DFT results

TASK predicts that a Si dangling bond (backed by one Ge, one O and one Si) with added O near the interface of HfO2/SiO2 on Si0.75Ge0.25(001) strained to Si (0.6 Å into the Si0.75Ge0.25 from interface 1, the upper (001) face of Si0.75Ge0.25 against SiO2) (remark: one site in one model; a metastable level in HSE06; a lower structure may be missing; the passivant also bonds to other atoms; the defect moves or rebonds away from this site; the same calculation in HSE06 missed its lab check) has an energy of the +1/0 transition level relative to the valence-band edge of Si$_{0.75}$Ge$_{0.25}$ of 0.47 eV.
HISS predicts that a V_Ge center in the near-interface region of SiO$_2$-on-Si$_{0.75}$Ge$_{0.25}$(001) with Si$_{0.75}$Ge$_{0.25}$ strained in plane to Si (0.5 angstroms inside the Si$_{0.75}$Ge$_{0.25}$ from interface 1, at a site with 1 Ge and 3 Si bonds) (remark: one site in one model; one charge is only metastable; includes a wider rearrangement of the stack; the same calculation in HSE06 missed its lab check) has an energy of the 0/-1 transition level relative to the valence-band edge of Si$_{0.75}$Ge$_{0.25}$ of 1.89 eV.
HSE predicts that a Si vacancy near the interface of coherently strained Si$_{0.75}$Ge$_{0.25}$ on a Si(001) substrate (0.7 angstroms inside the Si$_{0.75}$Ge$_{0.25}$ from interface 1, at a site with 1 Ge and 3 Si bonds) (remark: one site in one model; one charge is only metastable; this method missed its lab check) has an energy of the +2/+1 transition level relative to the valence-band edge of Si$_{0.75}$Ge$_{0.25}$ of -0.21 eV, an E$_{CBM}$(Si$_{0.75}$Ge$_{0.25}$) − ε(+2/+1) of 1.12 eV, an ε(+2/+1) − E$_{VBM}$, Si of 0.05 eV, a distance of the (+2/+1) trap level below E$_C$ of Si of 1.08 eV, an energy of the +1/0 transition level relative to the valence-band edge of Si$_{0.75}$Ge$_{0.25}$ of -0.14 eV and an E$_{CBM}$(Si$_{0.75}$Ge$_{0.25}$) − ε(+1/0) of 1.05 eV.